{"formula": "a-C:H network whose H atomic fraction is 36% (represented by C96H54)", "case": "reaction C=C + H2O → C(OH)-CH of one molecule with one C=C bond, at one 1.33 Å bond picked as typical, with the attacked C bonded to 3 C, and the double bond's other C to 3 C at angles of 108° and 125° to the bond", "xc": "r2SCAN on r2SCAN+rVV10 geometries", "remark": "not checked against measurements; the glass is a bond-switching model", "energy of the pre-reaction complex relative to the gas-phase molecule and the bare glass [eV]": 0.04}
{"formula": "the reaction HCHO* → HCO* + H* on Al/Co-terminated CoAl(110)", "xc": "rev-vdW-DF2", "remark": "this method missed its lab check", "intrinsic activation energy of the surface step, from the adsorbed reactant [eV]": 0.07, "energy of the activated complex relative to the reactant in the gas phase [eV]": -1.67}
{"formula": "H-terminated Si(001)-(2×1)", "case": "reaction Si2H6(g) + H* → SiH3* + SiH4(g) (exchange with a surface group; the two bonds swap partners) at a surface Ge atom next to Ge, 2.36 nm² surface cell", "xc": "transition-state theory on ωB97M-V//r2SCAN+rVV10 with a CCSD(T) cluster correction", "remark": "not checked against measurements", "log10 k (s⁻¹) for barrier crossing from the adsorbed state, 800 °C": 1.4, "log10 k (s⁻¹) for barrier crossing from the adsorbed state, 1000 °C": 3.3}
{"formula": "CF adsorbed on the clean NiAl(110) surface", "case": "molecularly adsorbed at 1.08 per nm²", "xc": "r2SCAN+rVV10", "remark": "at best metastable, as a reacted form is lower in r2SCAN+rVV10", "minimum C-Al distance between adsorbate C and surface Al [Å]": 2.16, "minimum C-Ni distance between adsorbate C and surface Ni [Å]": 1.90, "largest Δr(C–F) upon adsorption [Å]": 0.105}
{"formula": "gas-phase dissociation Ge(OH)(OtBu) → Ge(OH) + OtBu", "xc": "PBE0-D3(BJ)//ωB97X-D3(BJ)", "remark": "not checked against measurements", "0 K bond dissociation energy [eV]": 3.87}
{"formula": "gaseous Cr(CO)5", "case": "name: pentacarbonylchromium", "xc": "ωB97M-V//ωB97X-D3(BJ)", "remark": "far from the other functionals; a ground state's spin is unsure", "adiabatic ionization energy [eV]": 7.45}
{"formula": "NH2/NH-terminated amorphous Si3N4 (4.3 NH2/nm², 4.3 NH/nm²)", "case": "reaction N-H* + SiH3(NSi2H6) → N-SiH3* + disilazane, 1.16 nm² supercell", "xc": "HSE06-D3(BJ)//r2SCAN+rVV10", "remark": "r2SCAN+rVV10 missed its lab check on barriers; its edge-sharing tetrahedra may be unusually reactive; one patch of a glass that a learned potential made; the slab has a lower form", "activation barrier relative to the adsorbed state [eV]": 0.98, "transition-state energy relative to the separated reactants [eV]": 0.07}
{"formula": "single gas-phase pair of neutral O atoms", "case": "lowest electronic state found, relative to the separated-atom limit", "xc": "scalar-relativistic MP2", "remark": "not checked against measurements", "two-body interaction energy at 0.6 Å separation [eV]": 79.58, "two-body interaction energy at 0.8 Å separation [eV]": 14.10, "two-body interaction energy at 0.9 Å separation [eV]": 2.722, "two-body interaction energy at 1 Å separation [eV]": -2.668, "two-body interaction energy at 1.1 Å separation [eV]": -4.906}
{"formula": "CH3CHC* → CH2CHC* + H* on Ni(111)", "xc": "optB88-vdW//rev-vdW-DF2", "remark": "the same calculation in rev-vdW-DF2 missed its lab check", "intrinsic activation energy of the surface step, from the adsorbed reactant [eV]": 0.90}
{"formula": "gaseous InH2(OSiMe3)", "case": "name: dihydrido(trimethylsiloxo)indium", "xc": "ωB97M-V without VV10//ωB97X-D3(BJ)", "permanent dipole moment (PDM) [D]": 1.60}
{"formula": "amorphous In-Ga-Zn oxide (In:Ga:Zn = 1:3:2)", "case": "Zn atom (bonded to 4 O; 3.30 Å from the defect) at interstitial H (charge +1; as a hydroxyl; nearest metals Ga at 2.4 Å, In at 2.7 Å, In at 2.7 Å, Ga at 3.0 Å and Zn at 3.3 Å)", "xc": "HSE06 on r2SCAN geometries", "remark": "such values missed their lab check; a learned potential made the glass", "nuclear quadrupole coupling constant C_Q of ⁶⁷Zn [MHz]": 17.8}
{"formula": "the reaction Ir(EtCp)(chd)(g) + 69/2 N2O(g) → Ir(s) + 13 CO2(g) + 69/2 N2(g) + 17/2 H2O(g)", "case": "chd: 1,3-cyclohexadiene", "xc": "optB88-vdW//rev-vdW-DF2", "remark": "this method missed its lab check, putting depositions too far uphill", "electronic energy change of the reaction, ΔE [eV]": -84.64, "free energy change of the reaction at 200 °C, 1 bar of each gas [eV]": -101.01, "free energy change of the reaction at 300 °C, 1 bar of each gas [eV]": -104.10, "free energy change of the reaction at 400 °C, 1 bar of each gas [eV]": -107.25}